Calculated properties

| compound | symmetry | functional | remark | bulk-to-shear modulus ratio | longitudinal elastic wave velocity (v_l) [km s⁻¹] | shear sound velocity [km s⁻¹] | Debye sound velocity v_D [km s⁻¹] | Debye temperature θ_D [K] | κ_ph,min [W m⁻¹ K⁻¹] |
|---|---|---|---|---|---|---|---|---|---|
| tetragonal C1 S4 Y5 | I4/mmm | r²SCAN | metallic, and in good metals electrons carry most of the heat | 1.56 | 6.17 | 3.63 | 4.02 | 438 | 1.0 |